Calculations on the reaction MoH2(EtCp)2* → MoH2(cyclo[C(CHCH3)CHCHCHCH])(EtCp)* + H* on Mo(110) precovered with 9.1 O per nm² (1.75 nm² cell) with optB88-vdW//rev-vdW-DF2 (remark: the same calculation in rev-vdW-DF2 missed its lab check on clean surfaces' barriers) yield an E_a,app (from the gas-phase reactant) of -2.97 eV and a change in transition-state energy from the clean surface, with both energies relative to the gas of 1.27 eV.